Mg₂GeZnO₄ (space group #123) was studied in LDA, where its density of states N(E) averaged over approximately EF ± 0.2 eV equals 0.071 states/eV per atom. Within PBE, Ru2Ni (space group C2/m) (-0.5% biaxial strain in the (001) plane) is found to have a density of states N(E) averaged over approximately EF ± 0.2 eV of 1.174 states/eV per atom.